VASP (PBEsol, Makov-Payne) predicts that Sn–VO–Sc complex (threefold O site) in HfO2 at Δμ(O) = −2 eV has an energy depth of the first captured electron of 1.56 eV, an optical detrapping energy of the first captured electron of 2.92 eV and a correlation energy U of the defect center of -0.531 eV. HSE06 hybrid DFT gives vacancy on a fourfold site next to Ti and Sr in Y2O3 at a relative chemical potential Δμ(O) of −2 eV an energy depth of the first captured electron of 2.26 eV, a correlation energy U of the defect center of 0.351 eV and a binding energy of 1.52 eV.